First-principles data

Within rev-vdW-DF2, adsorbed AlF3 on the Al-terminated γ-TiAl(110) surface (remark: this method missed its lab check) is found to have an E_ads (negative if bound) of -2.18 eV and an E_f [reference phases: Al(s), HF(g), H2(g)] of -5.90 eV.
Within HSE06-D3//r²SCAN+rVV10, Hf(OMe)4 adsorbed on β-Si3N4(0001) with 6.0 NH2 and 6.0 NH per nm² (adsorbed without dissociation, 0.67/nm²) (remark: not checked against measurements; counts from the monomer, though the vapour can be largely dimers) is found to have an adsorption energy E_ads (negative = exothermic) of -1.26 eV.
SiHCl3 adsorbed on Si/Ti-terminated C54-TiSi2(131) (axes a < b < c) was studied in optB88-vdW//rev-vdW-DF2 (remark: the same calculation in rev-vdW-DF2 missed its lab check), where its E_ads (negative if bound) equals -1.03 eV and its formation energy (gas-phase references: HCl, SiH4, H2) equals -3.53 eV.
Within ωB97M-V//r²SCAN+rVV10, hydroxylated α-Al2O3(0001) (15.3 bridging OH per nm²) with adsorbed CF4 (adsorbed without dissociation, 0.73/nm²) (remark: not checked against measurements) is found to have an adsorption energy E_ads (negative = exothermic) of -0.27 eV.